DFT results

Crystal; Space group; System; Functional; Remark; Calculated E_g [eV]
Sn3Si3Ge2; Cm; -; HISS; doubtful; 0.4
TiCu₃; Fm3̄m; -; DFT (PBEsol); -; 0.0
Ir₃NiSi₂; P4̄m2; -; HSE06 hybrid DFT; -; 0.0
Y2Ru2GeSi; P4mm; at 4 GPa; HSEsol; -; 0.0
CdBi₂Te₂Se₂; C2; on the lattice of CdIn2Te2Se2; r2SCAN meta-GGA; -; 0.5
BaBeAsH; P3m1; -; HSE06 hybrid DFT; -; 2.1
LaSn₂; Fd3̄m; on the lattice of LaIn2; AM05; -; 0.0
AgIn₃; P4/mmm; -; HSEsol+SOC; -; 0.0